Computed values

Formula  Symmetry  System  Theory  Remark  Largest long-lived d-shell local moment in the paramagnetic state [μ_B]  Largest instantaneous d-shell magnetic moment [μ_B]
magnesium aluminum oxide spinel  Fd-3m  Mo-for-Al substitution, 1/16 substitution  PBEsol+DMFT  -  2.804  2.962
Co2FeSi  Fm-3m  Ge-for-Si substitution, 1/8 substitution  PBEsol+DMFT  -  2.521  2.725
MnBi2Te4  P-1  -  PBEsol+DMFT  not the ground state  4.712  4.744
CrPd5P  P4/mmm  neutral Cr vacancy, periodic cell with 28 atoms  PBEsol+DMFT  -  4.198  4.310